Ga12Te9Se2S [P31m] by PBE+D3(BJ) => excess enthalpy over a mechanical mixture of P3m1 Ga4Te3Se and P3m1 Ga4Te3S -1.013 meV per atom